Al3GaP2As2 (Amm2) | DFT-r2SCAN | highest Γ-point phonon frequency of the simulation cell 421.7 cm^-1
Br2 Cl4 K1 Na1 Te1 (No. 5) | PET-OMAD-S (machine-learned potential) | highest Γ-point phonon frequency of the simulation cell 260.3 cm^-1 | mixing energy relative to KNaTeBr6 and KNaTeCl6 in the P312 structure -1.412 meV per atom
LiTiIrSi (F-43m) | r2SCAN+D3(BJ)-ATM | highest Γ-point phonon frequency of the simulation cell 491.2 cm^-1
F7 H1 Mg1 Sr1 Zn2 (No. 38) | PET-MAD-S 1.6+D3(BJ) (machine-learned potential) | highest Γ-point phonon frequency of the simulation cell 1366 cm^-1
Br1 Cl1 Fr2 K2 O1 (No. 107) | DFT-HSE06 | highest Γ-point phonon frequency of the simulation cell 245.9 cm^-1 | mixing energy relative to Fr2K2OBr2 and Fr2K2OCl2 in the I4/mmm structure 1.295 meV per atom
Co2 La1 Y1 (No. 38) | MACE-MPA-0 (machine-learned potential) | highest Γ-point phonon frequency of the simulation cell 284.2 cm^-1 | mixing energy relative to LaCo and YCo in the P63/mmc structure 15.37 meV per atom
Cd1 Te4 Zn3 (No. 215) | DFT-PBEsol | highest Γ-point phonon frequency of the simulation cell 176.6 cm^-1 | mixing energy relative to CdTe and ZnTe in the F-43m structure 9.804 meV per atom
Cu2Se (Pn-3m) | DFT-PBEsol | highest Γ-point phonon frequency of the simulation cell 345.5 cm^-1
TeCl (C2/m) | rVV10 | highest Γ-point phonon frequency of the simulation cell 274.7 cm^-1
Ca1 Hf1 Ir2 Zr1 (No. 119) | PET-OMAD-S (machine-learned potential) | highest Γ-point phonon frequency of the simulation cell 265.3 cm^-1 | mixing energy relative to CaHf2Ir2 and CaZr2Ir2 in the I4/mmm structure 0.661 meV per atom
Al1 Ga1 In2 P4 (No. 8) | DFT-PBEsol | highest Γ-point phonon frequency of the simulation cell 420.6 cm^-1
Ba1 Ca1 F8 Sn1 (No. 8) | r2SCAN+D3(BJ)-ATM | highest Γ-point phonon frequency of the simulation cell 607.2 cm^-1 | mixing energy relative to Ca2SnF8 and Ba2SnF8 in the C2/m structure 20.58 meV per atom
As2 Ca4 Cs3 Rb1 Sb2 (No. 107) | DFT-r2SCAN | highest Γ-point phonon frequency of the simulation cell 236.7 cm^-1 | mixing energy relative to Cs2Ca2AsSb and Rb2Ca2AsSb in the P4mm structure 2.138 meV per atom
Bi1 Cr1 Cu1 O6 Sc1 (No. 8) | DFT-PBEsol (remark: doubtful) | highest Γ-point phonon frequency of the simulation cell 623.6 cm^-1
Pb4 S3 Sn1 Te2 (No. 44) | DFT-PBEsol | highest Γ-point phonon frequency of the simulation cell 211.5 cm^-1
Mo1 O3 (No. 113) | SG4 | highest Γ-point phonon frequency of the simulation cell 995.5 cm^-1
Hg1 Mg3 S2 Te2 (No. 8) | PET-OMat-S (machine-learned potential) | highest Γ-point phonon frequency of the simulation cell 351.7 cm^-1
Be4 K1 Li2 Na1 P4 (No. 12) | DFT-HSE06 | highest Γ-point phonon frequency of the simulation cell 685.4 cm^-1 | mixing energy relative to NaLiBe2P2 and KLiBe2P2 in the P-3m1 structure 12.06 meV per atom
In2 Ir1 Rh1 (No. 123) | PET-OMAD-S (machine-learned potential) | highest Γ-point phonon frequency of the simulation cell 204.8 cm^-1 | mixing energy relative to RhIn and IrIn in the Pm-3m structure -2.181 meV per atom
As3P (P-1) | rVV10 | highest Γ-point phonon frequency of the simulation cell 322.9 cm^-1 | enthalpy of mixing ΔH_mix with respect to pure Cmce phosphorus and Cmce arsenic 21.95 meV per atom
Nb2 Ru1 (No. 69) | MACE-MPA-0 (machine-learned potential) | highest Γ-point phonon frequency of the simulation cell 248.0 cm^-1
O3 Sn1 Sr1 (No. 148) | DFT-r2SCAN | highest Γ-point phonon frequency of the simulation cell 617.8 cm^-1
In2SSe2 (Cm) | DFT-r2SCAN | highest Γ-point phonon frequency of the simulation cell 345.0 cm^-1
Cu2 Ga1 In1 S4 (No. 82) | DFT-PBEsol | highest Γ-point phonon frequency of the simulation cell 339.2 cm^-1 | mixing energy relative to CuGaS2 and CuInS2 in the I-42d structure 3.887 meV per atom
Ge3 Si5 (No. 215) | DFT-PBEsol | highest Γ-point phonon frequency of the simulation cell 465.2 cm^-1
C3 Pb2 Si1 (No. 156) | DFT (LDA) | highest Γ-point phonon frequency of the simulation cell 926.5 cm^-1
Au1 Cl3 Cs1 K3 (No. 221) | DFT-HSE06 | highest Γ-point phonon frequency of the simulation cell 145.8 cm^-1 | mixing energy relative to K4AuCl3 and Cs4AuCl3 in the Pm-3m structure 22.07 meV per atom
Li2 Na1 Sb1 (No. 225) | DFT-PBEsol | highest Γ-point phonon frequency of the simulation cell 358.2 cm^-1 | mixing energy relative to Li3Sb and Na3Sb in the Fm-3m structure -16.70 meV per atom
At1 Cs1 (No. 221) | DFT-PBEsol | highest Γ-point phonon frequency of the simulation cell 58.24 cm^-1
Zn8SO7 (P3m1) | DFT-PBEsol | highest Γ-point phonon frequency of the simulation cell 523.5 cm^-1 | mixing energy relative to ZnO and ZnS in the P63mc structure 42.11 meV per atom
K2YBiSeS3 (Pm) | DFT-r2SCAN | highest Γ-point phonon frequency of the simulation cell 253.0 cm^-1 | mixing energy relative to K2YBiS4 and K2YBiSe4 in the P2/m structure 7.77 meV per atom
Pd1 Pt1 Si2 Zn1 (No. 5) | PET-OMat-S (machine-learned potential) | highest Γ-point phonon frequency of the simulation cell 408.7 cm^-1 | mixing energy relative to ZnPt2Si2 and ZnPd2Si2 in the C2/m structure -8.581 meV per atom